DFT results

## Li₂ScO₂F in Pmmn
r²SCAN shifted to the HSE06 gap results
refractive index extrapolated to infinite wavelength: 1.76
electronic contribution to the dielectric constant: 3.09
refractive index at a wavelength of 589 nm: 1.78
long-wavelength birefringence: 0.052
birefringence value (Δn) at λ = 589 nm: 0.056
Abbe number V_d: 48

## V₄SiAs₂ in I4/mcm
r2SCAN results
ω_p: 1.99 eV
v_F,rms: 1.86 ×10⁵ m/s
product of electrical resistivity ρ and carrier mean free path λ: 24.8 ×10⁻¹⁶ Ω m²
smallest principal plasma frequency: 1.73 eV
highest plasma frequency ω_p in any direction: 2.43 eV
resistivity × MFP along the best axis: 18.0 ×10⁻¹⁶ Ω m²

## CrVO3 in P1
r²SCAN+U results
density of states effective mass for electrons: 8.8 mₑ
conduction band effective density of states N_c at 300 K: 6.6e+20 cm^-3
E(next same-spin CB) − E(lowest CB): 0.04 eV
hole effective mass: 9.5 mₑ
density-of-states mass m_d* for holes: 6.2 mₑ
N_V (300 K): 3.9e+20 cm^-3

## Ac₂CuO₄ in I4/mmm
r2SCAN results
average spin moment m_s per Cu site including the moments it induces: 0.64 μ_B

## C10H14FN5O5 in P21
r²SCAN+rVV10 results
electron effective mass along the a axis: 8.2 mₑ
electron effective mass along b: 12 mₑ

## Mg₈Cu₂In in C2/m
r2SCAN results
heat of formation: 0.0 eV/atom

## InSbO4 in P21/c
r2SCAN results
mean Bader charge on indium atoms: 2.05 e
mean Bader charge on antimony atoms: 3.10 e
mean Bader charge on oxygen atoms: -1.29 e

## Nb₂MoRh in P4/mmm
r2SCAN results
ω_p: 5.64 eV
v_F,rms: 5.00 ×10⁵ m/s
product of electrical resistivity ρ and carrier mean free path λ: 8.34 ×10⁻¹⁶ Ω m²
smallest principal plasma frequency: 5.52 eV
highest plasma frequency ω_p in any direction: 5.88 eV
resistivity × MFP along the best axis: 7.60 ×10⁻¹⁶ Ω m²

## Na₂ReN₃ in Cmc2₁
r2SCAN results
m_h* (∥ c): 4.5 mₑ
b-axis hole mass m_h,b: 4.5 mₑ
a-axis hole effective mass: 30 mₑ

## ScPdP in Pnma
r2SCAN results
ω_p: 0.63 eV
v_F,rms: 2.88 ×10⁵ m/s
product of electrical resistivity ρ and carrier mean free path λ: 398 ×10⁻¹⁶ Ω m²
smallest principal plasma frequency: 0.41 eV
highest plasma frequency ω_p in any direction: 0.84 eV
resistivity × MFP along the best axis: 229 ×10⁻¹⁶ Ω m²

## Sr2CaPdPt8 in R-3m
r2SCAN results
density of states at the Fermi level with spin-orbit coupling: 0.64 per eV per atom

## YAu2Sn in Fm-3m
r2SCAN results
g(E_F): 0.31 per eV per atom

## NpNiSn in Pnma
r2SCAN results
volume: 21 Å³/atom

## titanium diphosphide (TiP₂) in Pnma
r2SCAN results
real part of the relative permittivity at 633 nm: 18
imaginary dielectric function ε_2(633 nm): 20

## In₂CrZr₂S₆ in C2/m
r2SCAN results
electron occupation of the 5s subshell per indium atom: 1.8
VBM-referenced center of mass of the occupied In 5s partial DOS: -4.01 eV
electron occupation of the 5p subshell per indium atom: 1.0
electron occupation of the 3d subshell per chromium atom: 4.7
VBM-referenced center of mass of the occupied Cr 3d partial DOS: -2.50 eV
electron occupation of the 4d subshell per zirconium atom: 2.6

## Rb₅PSe₄F₂ in Amm2
r²SCAN+rVV10 results
hull distance: 84 meV/atom
cohesive energy of the solid: 3.28 eV/atom
mass density: 3.43 g/cm^3

## NaInSnS₄ in I4̄
r²SCAN+rVV10 results
Sn–S nearest-neighbor distance: 2.40 angstrom
In–S nearest-neighbor distance: 2.47 angstrom
Na–S nearest-neighbor distance: 2.82 angstrom

## Y2Sc2Ga2O in I4/mmm
r2SCAN results
average QTAIM atomic volume of Y: 17.9 Å^3
average QTAIM atomic volume of Sc: 11.4 Å^3
average QTAIM atomic volume of Ga: 35.6 Å^3
average QTAIM atomic volume of O: 12.2 Å^3

## RbKPtS2 in Imm2
r²SCAN+rVV10 shifted to the HSE06 gap results
computed absorption edge offset above E_g: 0.72 eV
photon energy at which the direct absorption coefficient reaches 10 μm⁻¹: 3.53 eV
α_direct at λ = 589 nm: 0.00 per μm
ideal solar cell efficiency for a 0.5 μm thick absorber with direct absorption only: 2.3 %

## NaMnBO₃ in C2/c
r²SCAN+U results
B–O nearest-neighbor distance: 1.38 angstrom
Mn–O nearest-neighbor distance: 2.15 angstrom
Na–O nearest-neighbor distance: 2.54 angstrom

## Ba₂Ir₂Ga₂B in C2/m
r2SCAN results
electron occupation of the 4p subshell per gallium atom: 2.5
barycentre of the filled part of the Ga 4p band referenced to the Fermi energy: -2.16 eV
electron occupation of the 2p subshell per boron atom: 2.4
barycentre of the filled part of the B 2p band referenced to the Fermi energy: -3.20 eV

## Zr₃BN in Cmcm
r2SCAN results
mean Bader charge on zirconium atoms: 1.34 e
mean Bader charge on boron atoms: -2.06 e
mean Bader charge on nitrogen atoms: -1.94 e

## C₂₄H₂₄I₆N₁₂O₂ in P1̄
r²SCAN+rVV10 results
electron occupation of the 2p subshell per carbon atom: 2.5
VBM-referenced center of mass of the occupied C 2p partial DOS: -5.82 eV
electron occupation of the 1s subshell per hydrogen atom: 0.6
VBM-referenced center of mass of the occupied H 1s partial DOS: -6.92 eV
electron occupation of the 2p subshell per oxygen atom: 4.9
VBM-referenced center of mass of the occupied O 2p partial DOS: -6.31 eV

## Zr₃OsCu in Cmcm
r2SCAN results
mean imaginary dielectric constant ε₂ due to interband transitions at wavelengths of 800 to 2500 nm: 47